DFT results

dimethylaluminum chloride on clean TaC(100) (adsorbed as the whole molecule, 0.78 per square nanometre) was studied in r2SCAN+rVV10 (remark: this method missed its lab check; counts from the monomer, though the vapour can be largely dimers), where its adsorption energy (negative if bound) equals -2.43 eV.